Simulation summary

| Crystal | Space group | Method | Remark | Electronic DOS in a window of about ±0.2 eV centered on the Fermi energy [states/eV per atom] |
|---|---|---|---|---|
| KScPb₂O₆ | No. 38 | DFT-PBE | doubtful | 0.095 |